Simulation summary

formula; case; functional; remark; leaving-group distance d(Sn–O_lg) at the attacked Sn [Å]; interatomic distance from the attacked Sn center to the O of the reacting molecule [Å]; O(molecule)–H(transferred) distance [Å]; interatomic distance between the departing O and the migrating H [Å]
SnO2 in the amorphous state; reaction Sn-O + CH3OH → Sn-OCH3 + H-O of one molecule with one Sn-O bond, molecule alongside, prior to cleavage of one 1.93 Å bond chosen for its low-lying saddle point, between the attacked Sn (bonded to 5 O) and the leaving O (bonded to 2 Sn, angle at O 141°); r2SCAN+rVV10; "a learned potential made the glass; other bonds change too"; 2.02; 2.28; 1.00; 2.18